First-principles data

| Compound | Case | Theory | Remark | Result |
|---|---|---|---|---|
| O vacancy (V_O) in an MIM stack of amorphous Al2O3 with W(110) electrodes | 5.8 angstrom from the electrode's outer atomic plane at interface no. 1, inside non-crystalline Al2O3, bonding partners 4 Al, 8.8×10¹³ per square centimetre | DFT-r2SCAN | one site in one model; another charge is nearly as low | shortest distance across the vacancy, Al-Al 2.55 Å |
| In-Ga-Zn oxide (amorphous, 1:1:2 metal atomic ratio) | Zn atom (bonded to 5 O; 2.61 Å from the defect) at interstitial H (charge -1; as a hydroxyl; nearest metals In at 2.5 Å, In at 2.6 Å, Zn at 2.6 Å, Zn at 2.8 Å and In at 2.9 Å) | LAK on r2SCAN geometries | such values missed their lab check; a learned potential made the glass; metals trap two of the electrons, and in HSE06 such forms are almost never as stable as charge +1 | nuclear quadrupole coupling constant C_Q of ⁶⁷Zn 15.2 MHz |
| In-Ga-Zn oxide (amorphous, 5:1:6 metal atomic ratio) | In atom (bonded to 5 O; 3.11 Å from the defect) at an O vacancy holding two H (charge 0; as two H on metals; the missing O was bonded to 1 In and 3 Zn; nearest metals Zn at 1.9 Å, Zn at 1.9 Å, In at 2.1 Å, Zn at 2.2 Å and In at 3.6 Å) | DFT-r2SCAN | not checked against measurements; a learned potential made the glass; with the core hole its sign may differ | initial-state In 1s binding energy relative to the average for indium in the defect-free film 0.30 eV; In 1s binding energy shift without final-state effects, relative to the same atom in the absence of the defect 0.09 eV |
| B-substituted SiGe (F-43m, 3.7% B occupancy on the Si site, 8.7×10²⁰ cm⁻³) | ordered alloy, periodic dopants in charge state q = 0, undoped lattice parameters from r2SCAN, w/o SOC | HSE06 on r2SCAN geometries | this method missed its lab check | optical hole mass with E_F shifted rigidly in the undoped host bands to give the same hole count 0.329 m0; ħω_p (unscreened, undoped host in the RBA, equal hole density) 1.91 eV |